Computed values

DFT (PBE) run on NbHfO₄ [Pc] finished: ⟨dNN⟩ (Nb site, 5-fold coordination) = 2.086 Å